Computed values

[DFT (r2SCAN)] TaNb₃Ni₂ [Fmm2]: net magnetic moment = 0.00 μB per atom
[DFT (r2SCAN)] ScCoSn [Pnma], ISPIN = 1: theoretical band gap = 0.00 eV
[hybrid DFT (HSE06)] BaCoO2 [P3121]: theoretical least direct gap = 2.61 eV
[r2SCAN+rVV10] In₄SbP₃(111) slab [Amm2]: surface energy = 0.80 J/m²
[DFT (r2SCAN)] Co₂TaGa(110) slab [Fm-3m]: surface energy = 2.59 J/m²
[r2SCAN+U] Ba₂₄OsV₇O₄₀ [I-4m2] (remark: the magnetic order is undecided): net magnetic moment = 0.10 μB per atom
[r2SCAN+rVV10] RbBa₄Sb₃O(112) slab [I4/mcm]: surface energy = 0.50 J/m²
[DFT (r2SCAN)] Cd₂Zn [Fm-3m]: volume = 21.4 Å³ per atom